Simulation summary

## ordered Hf0.5Zr0.5O2 (Pc), N substitutional on O complexed with an Y substitutional on Zr, polar orthorhombic phase, Hf and Zr in alternate (001) planes, charge +3, spin 1/2, on the O site with 1 Hf and 2 Zr at a mean 2.11 Å, about C1 symmetry, nucleus: O with 1 N at 1.35 Å, 1 Zr at 2.24 Å, 1 Hf at 2.30 Å and 1 Y at 2.45 Å, 1.35 Å from the atom with the most spin
r2SCAN on HSE06 geometries results
electric quadrupole interaction constant eQV_zz/h of O-17: -12.1 MHz
atomic spin population (Voronoi partitioning): 0.132 electrons

## monoclinic HfO2 (P21/c), Ca substitutional on Hf complexed with a Ti substitutional on Hf, charge -1, spin 1/2, about C1 symmetry, nucleus: O with 3 Hf at 2.05 to 2.13 Å, 2.73 Å from the atom with the most spin
HSE results
remark: this charge is never the stable one; the sign means little, as η is near 1
electric quadrupole interaction constant eQV_zz/h of O-17: 0.72 MHz
η_EFG: 0.91